Calculated properties

Calculations on an O atom (in C4H10OSi; bonded to C and Si; accepting an H bond from O) of the adsorbed product of the step O-H* + O-Si(nPr)(OMe)2* → (O)2Si(nPr)(OMe)* + MeOH (earlier: Si(nPr)(OMe)3 binds at O-H and loses OMe as MeOH) on a-SiO2 functionalized with OH at 4.1 groups/nm² (θ = 0.69 nm⁻²) with r2SCAN+rVV10 (remark: one small patch, and a learned potential made the glass; the surface is metastable, as it has a lower form; the product may have lower forms) yield a bond length O-C of 1.44 Å, a bond length O-Si of 1.63 Å, a hydrogen-bond length from H to its acceptor (accepted from O) of 2.00 Å and a height above the adsorbate-free surface's top heavy atom of 0.7 Å.

With r2SCAN+rVV10, we obtain for an O atom (in CHO2; bonded to C, and to Ru of the surface) of reacted HCOOH (split into CHO2 (on Ru) and H (on Ru)) on adsorbate-free Ru(0001) (θ = 0.99 nm⁻²) (remark: other products may be lower) a bond length O-C of 1.26 Å, a bond length O-Ru (to the surface) of 2.16 Å and a height above the adsorbate-free surface's top heavy atom of 2.1 Å.

With r2SCAN+rVV10, we obtain for an O atom (in C4H12HfO4; bonded to C and Hf, and to Si of the surface) of reacted Hf(OMe)4 (inserted into a surface Ge-Si bond) on Si0.5Ge0.5(100)(2×1) surface with one hydrogen atom bonded to each end of every dimer (θ = 0.82 nm⁻²) (remark: one random arrangement of the alloy; other products may be lower) a bond length O-C of 1.46 Å, a bond length O-Hf of 2.29 Å, a bond length O-Si (to the surface) of 1.72 Å and a height above the adsorbate-free surface's top heavy atom of 1.6 Å.

With r2SCAN+rVV10, we obtain for an O atom (bonded to C, and to Ta of the surface) of intact adsorbed acetic acid on clean, distorted cubic TaN(100) surface (θ = 0.65 nm⁻²) (remark: the thin slab distorts; the surface is metastable, as it has a lower form; at best metastable, as a reacted form is lower) a bond length O-C of 1.34 Å, a bond length O-Ta (to the surface) of 2.08 Å and a height above the adsorbate-free surface's top heavy atom of 1.5 Å.

Calculations on an O atom (bonded to C, and to Al of the surface; one of 2 alike) of intact adsorbed CoCp(CO)2 on bare α-Al2O3(0001) (coverage 0.73 per nm²) with r2SCAN+rVV10 yield a bond length O-C of 1.17 Å, a bond length O-Al (to the surface) of 2.01 Å and a height above the adsorbate-free surface's top heavy atom of 2.2 Å.

With r2SCAN+rVV10, we obtain for an O atom (in a molecule with no bond to the surface; bonded to C; accepting an H bond from N) of intact adsorbed HCOOH on amorphous Si3N4 (NH2: 4.3 nm⁻², NH: 4.3 nm⁻²) (θ = 0.86 nm⁻²) (remark: one small patch, and a learned potential made the glass; the surface is metastable, as it has a lower form) a bond length O-C of 1.22 Å, a hydrogen-bond length from H to its acceptor (accepted from N) of 1.86 Å and a height above the adsorbate-free surface's top heavy atom of 0.4 Å.

Calculations on an O atom (bonded to C, and to Ru of the surface; one of 4 alike) of intact adsorbed Cr(CO)6 on bare RuAl(110) (coverage 1.00 per nm²) with r2SCAN+rVV10 (remark: at best metastable, as a reacted form is lower) yield a bond length O-C of 1.23 Å, a bond length O-Ru (to the surface) of 2.18 Å and a height above the adsorbate-free surface's top heavy atom of 2.2 Å.

Calculations on an O atom (bonded to C, and to Si of the surface; accepting an H bond from O) of intact adsorbed acetylacetone (enol) on bare NiSi (010) substrate (Pnma axes, b < a, c) (θ = 0.89 nm⁻²) with r2SCAN+rVV10 (remark: the thin slab distorts; the surface is metastable, as it has a lower form) yield a bond length O-C of 1.39 Å, a bond length O-Si (to the surface) of 1.80 Å, a hydrogen-bond length from H to its acceptor (accepted from O) of 1.48 Å and a height above the adsorbate-free surface's top heavy atom of 1.6 Å.

Calculations on an O atom (bonded to C and Pd; one of 4 alike) of gaseous bis(hexafluoroacetylacetonato)palladium (Pd(hfac)2) (isolated molecule) with r2SCAN+rVV10 yield a bond length O-C of 1.26 Å and a bond length O-Pd of 1.98 Å.

Calculations on an O atom (bonded to C and Ti) of intact adsorbed Ti(OMe)4 on bare, unpassivated (110) NiAl (θ = 1.08 nm⁻²) with r2SCAN+rVV10 yield a bond length O-C of 1.41 Å, a bond length O-Ti of 1.81 Å and a height above the adsorbate-free surface's top heavy atom of 3.3 Å.

Calculations on an O atom (bonded to C, and to Zn of the surface; accepting an H bond from O) of intact adsorbed hexafluoroacetylacetone (enol) on bare, unpassivated amorphous InGaZnO4 (θ = 0.86 nm⁻²) with r2SCAN+rVV10 (remark: one small patch, and a learned potential made the glass; at best metastable, as a reacted form is lower; a bond of the surface opens) yield a bond length O-C of 1.33 Å, a bond length O-Zn (to the surface) of 1.99 Å, a hydrogen-bond length from H to its acceptor (accepted from O) of 1.39 Å and a height above the adsorbate-free surface's top heavy atom of 0.2 Å.

With r2SCAN+rVV10, we obtain for an O atom (bonded to C, and to Cu of the surface; one of 2 alike) of intact adsorbed W(CO)6 on adsorbate-free Cu(111) (θ = 1.14 nm⁻²) (remark: at best metastable, as a reacted form is lower) a bond length O-C of 1.18 Å, a bond length O-Cu (to the surface) of 2.38 Å and a height above the adsorbate-free surface's top heavy atom of 2.3 Å.

Calculations on an O atom (in C8H10O2Ru; bonded to C, and to 2 W of the surface) of reacted tricarbonyl(2,3-dimethylbutadiene)ruthenium (split into C8H10O2Ru (on W) and CO (on W)) on bare W(110) (coverage 0.88 per nm²) with r2SCAN+rVV10 (remark: other products may be lower) yield a bond length O-C of 1.38 Å, a shortest bond length O-W (to the surface) of 2.11 Å, a longest bond length O-W (to the surface) of 2.36 Å and a height above the adsorbate-free surface's top heavy atom of 1.8 Å.

With r2SCAN+rVV10, we obtain for an O atom (in C6H15O3Ti; bonded to C and Ti, and to Ti of the surface) of the adsorbed product of the step O-Ti(OiPr)3* + H2O → O-Ti(OH)(OiPr)2* + iPrOH (earlier: Ti(OiPr)4 binds at O-H and loses OiPr as iPrOH) on OH-terminated anatase TiO2(001) (4.7 terminal OH nm⁻²) (θ = 0.78 nm⁻²) (remark: the real surface's full reconstruction is left out; the product may have lower forms) a bond length O-C of 1.46 Å, a bond length O-Ti of 2.03 Å, a bond length O-Ti (to the surface) of 1.97 Å and a height above the adsorbate-free surface's top heavy atom of 0.4 Å.

Calculations on an O atom (bonded to C and Al, and to Rh of the surface) of intact adsorbed AlMe2(OiPr) on adsorbate-free Rh(111) (θ = 1.01 nm⁻²) with r2SCAN+rVV10 (remark: partly dissociated, with a bond stretched by over 18%; at best metastable, as a reacted form is lower) yield a bond length O-C of 1.43 Å, a bond length O-Al of 1.78 Å, a bond length O-Rh (to the surface) of 2.12 Å and a height above the adsorbate-free surface's top heavy atom of 2.2 Å.

With r2SCAN+rVV10, we obtain for an O atom (bonded to C, and to Hf of the surface) of intact adsorbed hexafluoroacetylacetone (enol) on HfO2(-111) (monoclinic, hydroxylated, 2.3 terminal OH nm⁻² + 2.3 bridging OH nm⁻²) (θ = 0.76 nm⁻²) (remark: at best metastable, as a reacted form is lower; a bond of the surface opens) a bond length O-C of 1.30 Å, a bond length O-Hf (to the surface) of 2.11 Å and a height above the adsorbate-free surface's top heavy atom of 0.1 Å.